Calculated properties

formula  symmetry  theory  remark  energy of mixing ΔE$_{mix}$ (reference states: Ti$_{5}$Ru$_{7}$ and Ta$_{5}$Ru$_{7}$, both in space group P-3m1) [meV/atom]
Ta$_{4}$TiRu$_{7}$  P3m1  MS0  doubtful: it includes the strain energy of another functional's geometry  5.952
Ta3Ti2Ru7  P-3m1  MS0  doubtful: it includes the strain energy of another functional's geometry  11.38